Calculated properties

Calculations on Ba2SrMoO6 (I4/m) with HSE06 yield a formation energy of -2.65 eV/atom.

Calculations on Ta5WOs3Cu (R3m) with GGA-PBE yield a net magnetic moment of 0.00 μB/atom.